Calculated properties

MACE-MPA-0 (machine-learned potential) run on Cd1 Cu1 O4 Zn2 (P3m1) finished: elastic stiffness constant C44 = 17.25 GPa, Poisson's ratio (Hill) = 0.401, longitudinal wave speed cL in a polycrystal = 4.991 km s⁻¹, polycrystalline transverse sound velocity = 2.028 km s⁻¹, elastic Debye temperature θD = 288.7 K
MACE-MPA-0 (machine-learned potential) run on Al2 Co1 Fe4 (R-3m) finished: elastic stiffness constant C44 = 76.45 GPa, Poisson's ratio (Hill) = 0.263, longitudinal wave speed cL in a polycrystal = 6.290 km s⁻¹, polycrystalline transverse sound velocity = 3.567 km s⁻¹, elastic Debye temperature θD = 516.9 K
PET-OMat-S (machine-learned potential) run on Mg3Sn2S2Te3 (R3m) finished: elastic stiffness constant C44 = 22.30 GPa, Poisson's ratio (Hill) = 0.327, longitudinal wave speed cL in a polycrystal = 3.833 km s⁻¹, polycrystalline transverse sound velocity = 1.942 km s⁻¹, elastic Debye temperature θD = 219.8 K
PET-OMat-S (machine-learned potential) run on Sb1 V1 Zr2 (P4/mmm) finished: elastic stiffness constant C44 = 24.40 GPa, Poisson's ratio (Hill) = 0.343, longitudinal wave speed cL in a polycrystal = 4.707 km s⁻¹, polycrystalline transverse sound velocity = 2.301 km s⁻¹, elastic Debye temperature θD = 282.3 K
MACE-MPA-0 (machine-learned potential) run on Ba3 O7 Sc2 (I4/mmm) finished: elastic stiffness constant C44 = 29.22 GPa, Poisson's ratio (Hill) = 0.316, longitudinal wave speed cL in a polycrystal = 5.280 km s⁻¹, polycrystalline transverse sound velocity = 2.739 km s⁻¹, elastic Debye temperature θD = 361.2 K
DFT-PBEsol run on La2FeAlO6 (P4/mmm) (remark: doubtful) finished: elastic stiffness constant C44 = 120.8 GPa, Poisson's ratio (Hill) = 0.260, longitudinal wave speed cL in a polycrystal = 7.219 km s⁻¹, polycrystalline transverse sound velocity = 4.114 km s⁻¹, elastic Debye temperature θD = 617.5 K
MACE-MPA-0 (machine-learned potential) run on Co1 Fe1 Ga2 Ir2 Mn2 (P-4m2) finished: elastic stiffness constant C44 = 126.1 GPa, Poisson's ratio (Hill) = 0.323, longitudinal wave speed cL in a polycrystal = 4.947 km s⁻¹, polycrystalline transverse sound velocity = 2.530 km s⁻¹, elastic Debye temperature θD = 356.6 K
MACE-MPA-0 (machine-learned potential) run on Ba1 La1 N1 O1 (R3m) finished: elastic stiffness constant C44 = 33.44 GPa, Poisson's ratio (Hill) = 0.289, longitudinal wave speed cL in a polycrystal = 4.706 km s⁻¹, polycrystalline transverse sound velocity = 2.565 km s⁻¹, elastic Debye temperature θD = 313.7 K
vdW-DF2 run on Bi2 O6 Pd1 Sr1 (R3) (remark: doubtful: the cell is unstable against strain in DFT) finished: elastic stiffness constant C44 = 36.71 GPa, Poisson's ratio (Hill) = 0.410, longitudinal wave speed cL in a polycrystal = 3.968 km s⁻¹, polycrystalline transverse sound velocity = 1.547 km s⁻¹, elastic Debye temperature θD = 205.7 K
PET-OMAD-S (machine-learned potential) run on Hg3STe2 (P3m1), on the lattice of Cd3STe2 finished: elastic stiffness constant C44 = 8.93 GPa, Poisson's ratio (Hill) = 0.401, longitudinal wave speed cL in a polycrystal = 2.781 km s⁻¹, polycrystalline transverse sound velocity = 1.131 km s⁻¹, elastic Debye temperature θD = 121.5 K
MACE-MPA-0 (machine-learned potential) run on Hg5 La1 Sr4 (P4/mmm) finished: elastic stiffness constant C44 = 19.84 GPa, Poisson's ratio (Hill) = 0.260, longitudinal wave speed cL in a polycrystal = 2.651 km s⁻¹, polycrystalline transverse sound velocity = 1.511 km s⁻¹, elastic Debye temperature θD = 157.2 K
PET-OMAD-S (machine-learned potential) run on C5 Mo2 Ta2 W1 (R3m) finished: elastic stiffness constant C44 = 192.5 GPa, Poisson's ratio (Hill) = 0.314, longitudinal wave speed cL in a polycrystal = 6.346 km s⁻¹, polycrystalline transverse sound velocity = 3.302 km s⁻¹, elastic Debye temperature θD = 502.4 K
SevenNet-l3i5 (machine-learned potential) run on Ge1 Ni1 Ru2 Si2 (P4/mmm) finished: elastic stiffness constant C44 = 29.99 GPa, Poisson's ratio (Hill) = 0.413, longitudinal wave speed cL in a polycrystal = 5.588 km s⁻¹, polycrystalline transverse sound velocity = 2.153 km s⁻¹, elastic Debye temperature θD = 310.3 K
PET-OMat-S (machine-learned potential) run on Hf1 Si1 V1 (P-62m) finished: elastic stiffness constant C44 = 115.1 GPa, Poisson's ratio (Hill) = 0.285, longitudinal wave speed cL in a polycrystal = 5.512 km s⁻¹, polycrystalline transverse sound velocity = 3.024 km s⁻¹, elastic Debye temperature θD = 397.6 K
SevenNet-0 (machine-learned potential) run on Al1 As1 In1 Sb1 (P3m1) finished: elastic stiffness constant C44 = 16.39 GPa, Poisson's ratio (Hill) = 0.341, Vickers hardness predicted by an empirical model = 2.588 GPa, longitudinal wave speed cL in a polycrystal = 3.889 km s⁻¹, polycrystalline transverse sound velocity = 1.910 km s⁻¹, elastic Debye temperature θD = 205.7 K
PET-OMat-S (machine-learned potential) run on Fe7Re6 (R-3m) finished: elastic stiffness constant C44 = 113.5 GPa, Poisson's ratio (Hill) = 0.284, longitudinal wave speed cL in a polycrystal = 5.271 km s⁻¹, polycrystalline transverse sound velocity = 2.893 km s⁻¹, elastic Debye temperature θD = 414.6 K
MACE-MPA-0 (machine-learned potential) run on In1 N1 Sc2 Y1 (P4/mmm) finished: elastic stiffness constant C44 = 72.34 GPa, Poisson's ratio (Hill) = 0.193, longitudinal wave speed cL in a polycrystal = 5.831 km s⁻¹, polycrystalline transverse sound velocity = 3.595 km s⁻¹, elastic Debye temperature θD = 438.8 K
PET-OMat-S (machine-learned potential) run on NbTa2Fe3 (P4/mmm) finished: elastic stiffness constant C44 = 53.87 GPa, Poisson's ratio (Hill) = 0.378, longitudinal wave speed cL in a polycrystal = 4.747 km s⁻¹, polycrystalline transverse sound velocity = 2.103 km s⁻¹, elastic Debye temperature θD = 290.3 K
MACE-MPA-0 (machine-learned potential) run on In1 Mg5 Ni1 (P4/mmm) finished: elastic stiffness constant C44 = 27.04 GPa, Poisson's ratio (Hill) = 0.277, longitudinal wave speed cL in a polycrystal = 4.692 km s⁻¹, polycrystalline transverse sound velocity = 2.607 km s⁻¹, elastic Debye temperature θD = 312.8 K
PET-OMat-S (machine-learned potential) run on Cr2 Ni1 O6 Ti1 (R3) finished: elastic stiffness constant C44 = 101.4 GPa, Poisson's ratio (Hill) = 0.284, longitudinal wave speed cL in a polycrystal = 7.988 km s⁻¹, polycrystalline transverse sound velocity = 4.388 km s⁻¹, elastic Debye temperature θD = 669.3 K
SevenNet-0+D3(BJ) (machine-learned potential) run on BaPbBr (R-3m), on the lattice of BaPbI finished: elastic stiffness constant C44 = 6.29 GPa, Poisson's ratio (Hill) = 0.235
rVV10 run on Se1 Te1 V1 (P3m1) (remark: doubtful: the cell is unstable against strain in DFT) finished: elastic stiffness constant C44 = 13.86 GPa, Poisson's ratio (Hill) = 0.308
MACE-MPA-0 (machine-learned potential) run on ScMg3AlO6 (R3m) finished: elastic stiffness constant C44 = 57.80 GPa, Poisson's ratio (Hill) = 0.322, longitudinal wave speed cL in a polycrystal = 8.424 km s⁻¹, polycrystalline transverse sound velocity = 4.315 km s⁻¹, elastic Debye temperature θD = 635.7 K
SevenNet-l3i5 (machine-learned potential) run on Cl6 Co1 Ti1 (R-3) finished: elastic stiffness constant C44 = 31.26 GPa, Poisson's ratio (Hill) = 0.056, longitudinal wave speed cL in a polycrystal = 4.079 km s⁻¹, polycrystalline transverse sound velocity = 2.797 km s⁻¹, elastic Debye temperature θD = 320.5 K